Computed values

ZnGaInO4 (P2/m, No. 10), gallium-zinc pair (Ga_Zn–Zn_Ga), Ga and Zn ordered in rows, charge +1, spin 1/2, about C1 symmetry, nucleus: Zn with 4 O at 1.95 to 2.04 Å, 2.04 Å from the atom with the most spin / HSE06 / ⁶⁷Zn quadrupolar coupling constant CQ 16.7 MHz / EFG asymmetry (Vxx − Vyy)/Vzz 0.47 / spin density integrated over the atom's Voronoi cell 0.001 electrons / net s-electron spin within the atom's projector augmented-wave sphere -0.004 electrons / atomic p spin population ρp (PAW sphere) -0.005 electrons / atomic d spin population ρd (PAW sphere) 0.009 electrons
wurtzite ZnO (P63mc), Cu on Zn's site, charge 0, spin 1/2, about Cs symmetry, nucleus: Zn with 4 O at 1.97 to 1.98 Å, 3.22 Å from the atom with the most spin, mean of 2 alike / DD-PBE0 on HSE06 geometries (remark: its structure isn't quite that of the measured centre) / ⁶⁷Zn quadrupolar coupling constant CQ 1.62 MHz / spin density integrated over the atom's Voronoi cell 0.002 electrons